{"compound": "CsCoMnS₃", "space_group": "C222₁", "method": "r2SCAN+rVV10", "net spin moment [μB per atom]": 0.00}
{"compound": "Fe₂TaIn", "space_group": "Fm3̄m", "method": "r²SCAN", "net spin moment [μB per atom]": 0.00}
{"compound": "Na(NH₃)H", "space_group": "Cc", "method": "r²SCAN", "net spin moment [μB per atom]": 0.00}
{"compound": "Cs₂TaSbO₆", "space_group": "C2/m", "method": "r²SCAN", "formation energy [eV/atom]": -2.28}
{"compound": "hexagonal GdCl₃", "method": "r²SCAN", "max. atomic moment [Bohr magnetons]": 6.98, "magnetisation μ_0M [T]": 0.83, "energy of the lowest non-ferromagnetic order relative to the ferromagnetic state [meV per magnetic atom]": 0.0, "measured": "saturation magnetisation = 0.845 T (extrapolated to 0 K)"}
{"compound": "HgFeO₃", "space_group": "R3̄c", "method": "r²SCAN", "cell volume per atom [A^3/atom]": 10.9}
{"compound": "Cu₃Cr₃S₄I₄", "space_group": "R3m", "method": "r²SCAN", "cell volume per atom [A^3/atom]": 22.4}
{"compound": "Li₂CuAsO₄", "space_group": "Pc", "method": "r²SCAN", "cell volume per atom [A^3/atom]": 10.9}
{"compound": "TlLaSe₂", "space_group": "P3̄m1", "method": "HSE", "calculated E_g (direct) [eV]": 2.51, "calculated density [g/cm3]": 6.32}
{"compound": "HfZrBr4", "space_group": "P-6m2", "system": "gap: HSE06, wavelength: 589, thickness: 500", "method": "r2SCAN+rVV10 with independent particles and HSE06's gap, at long wavelengths", "long-wavelength refractive index (IPA)": 2.97, "static birefringence Δn (IPA)": 0.860}
{"compound": "TlMnO4", "space_group": "Pnma", "method": "r²SCAN", "net spin moment [μB per atom]": 0.00}
{"compound": "K₂NiAs₂", "space_group": "Cmcm", "method": "r²SCAN", "calculated density [g/cm3]": 3.74, "energy relative to competing phases [meV/atom]": 182, "cohesive energy [eV/atom]": 2.77, "DOS at E_F [per eV per atom]": 0.43}
{"compound": "MgNiO(OH)F", "space_group": "P3m1", "method": "HSE", "calculated E_g (direct) [eV]": 4.22, "calculated density [g/cm3]": 3.85}
{"compound": "HfNiGe", "space_group": "Pnma", "method": "r²SCAN", "shear modulus G [GPa]": 94.5, "elastic modulus [GPa]": 240}
{"compound": "BaLaAgTe₃", "space_group": "Cmcm", "method": "HSE", "calculated E_g (direct) [eV]": 1.84}
{"compound": "CsLi₂TaS₄", "space_group": "I4̄2m", "method": "r2SCAN+rVV10", "net spin moment [μB per atom]": 0.00}
{"compound": "Na₃GdMn₂O₆", "space_group": "P1̄", "method": "a learned potential, Reuss's bound at 300 K, on a structure that the potential relaxed and DFT didn't", "K_R (300 K, MLIP) [GPa]": 77.5}
{"compound": "CaIr₃B₂", "space_group": "P6/mmm", "method": "r²SCAN", "formation energy [eV/atom]": -0.65}
{"compound": "Au₃Al", "space_group": "Pm3̄m", "system": "(100)-oriented surface", "method": "r²SCAN", "surface formation energy [J m⁻²]": 0.68}
{"compound": "Sr4Fe4O11", "space_group": "I4/mmm", "method": "r²SCAN", "calculated density [g/cm3]": 5.43, "energy relative to competing phases [meV/atom]": 8, "cohesive energy [eV/atom]": 5.34}
{"compound": "CsAuO", "space_group": "Cmcm", "method": "G₀W₀@HSE06", "smallest direct quasiparticle gap from G0W0 on top of HSE06 [eV]": 3.55, "E_g^dir − E_g (HSE06+G0W0) [eV]": 0.00}
{"compound": "KLi4Br5", "space_group": "R-3m", "method": "r2SCAN+rVV10", "net spin moment [μB per atom]": 0.00}
{"compound": "MnNiSn₄", "space_group": "I4/mcm", "method": "r2SCAN+rVV10", "max. atomic moment [Bohr magnetons]": 3.81, "magnetisation μ_0M [T]": 0.00, "magnitude of the spin polarisation P at the Fermi energy [%]": 0.0, "energy of the lowest non-ferromagnetic order relative to the ferromagnetic state [meV per magnetic atom]": -121}
{"compound": "zincblende MgSe", "method": "r2SCAN+rVV10", "formation energy [eV/atom]": -1.45, "measured": "MgSe (phase not stated): formation enthalpy = -272.9 kJ/mol"}